DFT results

PBEsol+DMFT predicts that the (111) surface of Mn8N [Fm-3m] (d_slab = 8.2 Å) has a maximum dynamically screened moment of a d shell in the paramagnetic state of 3.002 Bohr magnetons and a highest instantaneous on-site magnetic moment of the d electrons of 3.336 Bohr magnetons.
MVS predicts that a neutral Ir vacancy in Ba2IrAgN [P4/mmm] (30-atom cell) has a DOS near E_F (about ±0.4 eV) of 0.465 states/eV per atom.